According to DFT-r2SCAN, MgVO₃ (1 1 0) (space group #63) (slab thickness = 9.3 Å) has a calculated band gap of 1.4 eV.
At the DFT-HSE06 level, InGa₂N₂As (1 0 0) (space group #44) (slab thickness = 3.4 Å) shows a calculated band gap of 1.1 eV.
At the MGGAC level, the (110) surface of LaSb (space group P4/mmm) (8.8 Å film) shows a calculated band gap of 0.0 eV. In experiments on bulk LaSb (NaCl type, Fm-3m), the band gap is 0 eV (a metal, no gap).
According to r2SCAN+D3(BJ)-ATM, the (11-20) surface of Sn3P4 (space group R-3m) (10.2 Å film) has a calculated band gap of 0.0 eV.